Calculated properties

When the gas-phase dissociative ionization e⁻ + Hf(NMe2)3(OH) → Hf(NMe2)2(OH) + NMe2⁺ + 2 e⁻ is calculated with ωB97M-V//ωB97X-D3(BJ) (remark: not checked against measurements; a ground state's spin is unsure; the ion is taken intact, though it has a lower isomer), the thermodynamic threshold energy at 0 K is 12.94 eV. When an In atom (bonded to 5 O; 3.30 Å from the defect) at interstitial H (charge +1; as a hydroxyl; nearest metals Ga at 2.5 Å, In at 2.6 Å, In at 2.8 Å, Zn at 2.8 Å and Ga at 2.8 Å) in a-InGaZnO4 is calculated with r2SCAN (remark: not checked against measurements; a learned potential made the glass; without the cell's charged background, about 0.2 eV higher per unit of positive charge; with the core hole its sign may differ), the initial-state In 1s core-level binding energy shift relative to the In average in the defect-free film is 0.33 eV and the initial-state chemical shift of the In 1s XPS binding energy from the same atom's defect-free value is 0.06 eV.